First-principles data

monoclinic gallium oxide, N–vacancy complex (N_O–V_O), charge -1, on the O site with 3 Ga at 1.84 to 1.94 Å and the O site with 4 Ga at 1.87 to 2.07 Å, atom: Ga with 4 O at 1.92 to 2.12 Å and 1 N at 1.94 Å, 1.9 Å from the defect
functional: PBEsol ΔSCF on r2SCAN geometries
remark: such values missed their lab check, which had only other elements
core-level Ga 2p binding-energy shift (relative to the same site in the perfect crystal): -0.46 eV
core-level Ga 2p binding-energy shift (relative to the mean over Ga's sites in the perfect crystal): -0.53 eV

a-In-Zn-O (cation ratio In:Zn = 1:1), In atom (with a share of the trapped electrons; neighbours O at 2.11, 2.26 and 2.28 Å; nearest metal In at 3.06 Å; 1.67 Å from the defect) at an O vacancy (charge 0; the missing O was bonded to 4 In; nearest metals In at 1.7 Å, In at 2.2 Å, In at 2.3 Å, In at 2.6 Å and Zn at 3.1 Å)
functional: r2SCAN
remark: such values missed their lab check, which had only other elements; a learned potential made the glass; includes a lasting rearrangement of the glass
quadrupole coupling C_Q of ¹¹⁵In: 268 MHz
field-gradient asymmetry η: 0.46

gaseous Co(dmae)3, dmae: 2-dimethylaminoethoxo
functional: ωB97M-V//PBE0-D3(BJ)
remark: a ground state's spin is unsure
energy of the quintet relative to the triplet: 2.4 kJ/mol
energy of the broken-symmetry singlet relative to the triplet: 23.0 kJ/mol

tricarbonyl(2,3-dimethylbutadiene)ruthenium adsorbed on bare Mo(110), adsorbed without dissociation, 0.89/nm²
functional: rev-vdW-DF2
remark: at best metastable, as a reacted form is lower in r2SCAN+rVV10
shortest bond from adsorbate Ru to surface Mo: 2.75 Å